According to r²SCAN, CsGe4Li12Na3O16 (space group I4/m) (at 300 K) has a median free path (heat carriers) of 8.8 nm, a median speed (heat carriers) of 2.8 km/s and a median lifetime (heat carriers) of 3.3 ps. At the r²SCAN level, Au2DySi2 (space group I4/mmm) shows a plasma energy (a) of 5.1 eV and a plasma energy (c) of 5.0 eV. At the r2SCAN+U level, HoCrO3 (space group Pnma) (at 600 K) shows a lattice thermal conductivity (a) of 4.7 W/(m K), a lattice thermal conductivity (b) of 4.2 W/(m K) and a lattice thermal conductivity (c) of 4.3 W/(m K). At the HSE06 + spin-orbit coupling level, holes in the valence band of beta-silver vanadium trioxide (space group Cm) (remark: The holes are so heavy that they may hop rather than move in bands, which the calculation assumes) shows a Seebeck coefficient at 600 K (doping 1e+18 per cm³) of 792 μV/K, a Seebeck coefficient at 600 K (doping 1e+19 per cm³) of 594 μV/K, a Seebeck coefficient at 600 K (doping 1e+20 per cm³) of 395 μV/K and a Seebeck coefficient at 600 K (doping 1e+21 per cm³) of 192 μV/K.